First-principles data

With HSE06, we obtain for an Os_C center in diamond (C) (charge -1, spin 1/2, about C3v symmetry, nucleus: Os with 12 C at 1.82 to 2.59 Å, part of the defect and with the most spin) (remark: transition-metal guests' couplings missed their lab check; much of the isotropic part may be the PAW potential's error; the PAW potential made test molecules' isotropic parts too large; the orbital term is left out, and may be large; the isotropic part lacks core polarization; in a test radical the isotropic part was over 25% off the all-electron value) a principal ¹⁸⁹Os hyperfine value (smallest in size) of -163 MHz, a principal ¹⁸⁹Os hyperfine value (middle in size) of -163 MHz and a principal ¹⁸⁹Os hyperfine value (largest in size) of 342 MHz.